formula	case	method	remark	binding energy (positive if bound) relative to 2 separate atoms of interstitial H 6.6 Å into the Si0.75Ge0.25 (Fermi level at the VBM of Si0.75Ge0.25) [eV]
a Si vacancy with added 2 H near the interface of HfO2/SiO2 on Si0.75Ge0.25(001) strained to Si	3.1 Å into the Si0.75Ge0.25 from interface 1, the upper (001) face of Si0.75Ge0.25 against SiO2	DFT-HSE06	one site in one model; not checked against measurements	4.04